DFT results

An ordered monolayer of the thiol C12H26S (R-SH → RS* + ½ H2, R = dodecyl) on bare W(110) surface (molecules packed at 3.54 per nm², 1 to a cell) was studied in optB88-vdW on rev-vdW-DF2 geometries (remark: not checked against measurements), where its reaction energy per molecule (from the uncoated surface and the gas, negative if favourable) equals -3.65 eV. An ordered monolayer of the alkyne C10H18 (R-C≡CH → RCC* + ½ H2, R = octyl) on bare Cu(100) surface (molecules packed at 3.94 per nm², 1 to a cell) was studied in rev-vdW-DF2 (remark: not checked against measurements), where its reaction energy per molecule (from the uncoated surface and the gas, negative if favourable) equals -1.68 eV, its reaction energy per area (from the uncoated surface and the gas, negative if favourable) equals -6.6 eV/nm² and its work function of the uncoated surface equals 4.86 eV. Within rev-vdW-DF2, an ordered monolayer of the phosphonic acid C18H39O3P (R-PO(OH)2 → RPO3H* + H*, R = octadecyl, H* on a surface anion) on bare anatase TiO2(101) (2.58 molecules per nm², 1 per cell) (remark: not checked against measurements) is found to have a reaction energy per molecule (from the uncoated surface and the gas, negative if favourable) of -3.66 eV and a reaction energy per area (from the uncoated surface and the gas, negative if favourable) of -9.4 eV/nm². Within BEEF-vdW on rev-vdW-DF2 geometries, an ordered monolayer of the thiol C10H5F17S (R-SH → RS* + ½ H2, R = 1H,1H,2H,2H-perfluorodecyl) on pristine (100) face of TiN (molecules packed at 3.74 per nm², 2 to a cell) (remark: not checked against measurements) is found to have a reaction energy per molecule (from the uncoated surface and the gas, negative if favourable) of -1.72 eV and a work function of the uncoated surface of 3.14 eV. Within BEEF-vdW on rev-vdW-DF2 geometries, an ordered monolayer of the carboxylic acid C12H24O2 (R-COOH → RCOO* + ½ H2, R = undecyl) on bare Ru(0001) surface (molecules packed at 3.97 per nm², 1 to a cell) (remark: not checked against measurements) is found to have a reaction energy per molecule (from the uncoated surface and the gas, negative if favourable) of -1.63 eV and a work function of the uncoated surface of 5.23 eV. An ordered monolayer of the silanetriol C8H20O3Si (O-H* + R-Si(OH)3 → O-Si(OH)2R* + H2O, R = octyl) on α-quartz SiO2(0001) with 9.7 geminal silanols per nm² (4.87 molecules per nm², 1 per cell) was studied in r2SCAN+rVV10 on rev-vdW-DF2 geometries (remark: not checked against measurements; the silanes aren't cross-linked), where its reaction energy per molecule (from the uncoated surface and the gas, negative if favourable) equals -1.05 eV. An ordered monolayer of the carboxylic acid C12H24O2 (R-COOH → RCOO* + H*, R = undecyl, H* on a surface anion) on bare ($\bar{1}$11) surface of the monoclinic polymorph of HfO$_{2}$ (molecules packed at 2.29 per nm², 1 to a cell) was studied in optB88-vdW on rev-vdW-DF2 geometries (remark: not checked against measurements), where its reaction energy per molecule (from the uncoated surface and the gas, negative if favourable) equals -3.74 eV. Within BEEF-vdW on rev-vdW-DF2 geometries, an ordered monolayer of the sulfonic acid C8H18O3S (R-SO3H → RSO3* + ½ H2, R = octyl) on bare Co(0001) (3.17 molecules per nm², 1 per cell) (remark: not checked against measurements) is found to have a reaction energy per molecule (from the uncoated surface and the gas, negative if favourable) of -1.42 eV and a work function of the uncoated surface of 5.14 eV. An ordered monolayer of the carboxylic acid C19H38O2 (R-COOH → RCOO* + ½ H2, R = octadecyl) on bare Au(111) (5.49 molecules per nm², 2 per cell) was studied in r2SCAN+rVV10 on rev-vdW-DF2 geometries (remark: not checked against measurements; without the herringbone reconstruction), where its reaction energy per molecule (from the uncoated surface and the gas, negative if favourable) equals -1.41 eV and its work function of the uncoated surface equals 5.28 eV. An ordered monolayer of the carboxylic acid C12H24O3 (R-COOH → RCOO* + H*, R = 11-hydroxyundecyl, H* on a surface anion) on bare α-Al2O3(0001) (5.11 molecules per nm², 1 per cell) was studied in optB88-vdW on rev-vdW-DF2 geometries (remark: not checked against measurements), where its reaction energy per molecule (from the uncoated surface and the gas, negative if favourable) equals -3.57 eV. An ordered monolayer of the phosphonic acid C12H27O3P (R-PO(OH)2 → RPO3H* + ½ H2, R = dodecyl) on bare Mo(110) surface (molecules packed at 4.09 per nm², 2 to a cell) was studied in rev-vdW-DF2 (remark: not checked against measurements), where its reaction energy per molecule (from the uncoated surface and the gas, negative if favourable) equals -3.65 eV, its reaction energy per area (from the uncoated surface and the gas, negative if favourable) equals -14.9 eV/nm² and its work function of the uncoated surface equals 4.83 eV. An ordered monolayer of the alkyne C6H10 (Si-H* + R-C≡CH → Si-CH=CHR*, R = butyl) on H-passivated Si(100)-2×1 surface with H–Si–Si–H dimers (molecules packed at 3.38 per nm², 2 to a cell) was studied in BEEF-vdW on rev-vdW-DF2 geometries (remark: not checked against measurements), where its reaction energy per molecule (from the uncoated surface and the gas, negative if favourable) equals -2.09 eV. An ordered monolayer of the sulfonic acid C6H6O3S (R-SO3H → RSO3* + H*, R = phenyl, H* on a surface anion) on pristine (111) face of Cu$_{2}$O (molecules packed at 3.23 per nm², 1 to a cell) was studied in r2SCAN+rVV10 on rev-vdW-DF2 geometries (remark: not checked against measurements; a non-stoichiometric surface may be more stable; includes a rearrangement of the surface), where its reaction energy per molecule (from the uncoated surface and the gas, negative if favourable) equals -2.52 eV. An ordered monolayer of the phosphonic acid C18H39O3P (R-PO(OH)2 → RPO3H* + ½ H2, R = octadecyl) on bare Ta(110) surface (molecules packed at 5.21 per nm², 2 to a cell) was studied in BEEF-vdW on rev-vdW-DF2 geometries (remark: not checked against measurements), where its reaction energy per molecule (from the uncoated surface and the gas, negative if favourable) equals -3.52 eV and its work function of the uncoated surface equals 5.01 eV. An ordered monolayer of the aminosilane C16H21NSi (O-H* + R-SiMe2(NMe2) → O-SiMe2R* + HNMe2, R = biphenyl-4-yl) on β-Si$_{3}$N$_{4}$(0001) with surface densities of 6.0 nm⁻² for OH and 6.0 nm⁻² for NH (molecules packed at 2 per nm², 1 to a cell) was studied in r2SCAN+rVV10 on rev-vdW-DF2 geometries (remark: not checked against measurements), where its reaction energy per molecule (from the uncoated surface and the gas, negative if favourable) equals -1.40 eV. Within BEEF-vdW on rev-vdW-DF2 geometries, an ordered monolayer of the phosphonic acid C18H39O3P (R-PO(OH)2 → RPO3H* + H*, R = octadecyl, H* on a surface anion) on bare (001) surface of the monoclinic polymorph of WO$_{3}$ (molecules packed at 1.84 per nm², 1 to a cell) (remark: not checked against measurements; protons moved, so the layer isn't quite the equation's product) is found to have a reaction energy per molecule (from the uncoated surface and the gas, negative if favourable) of -2.70 eV.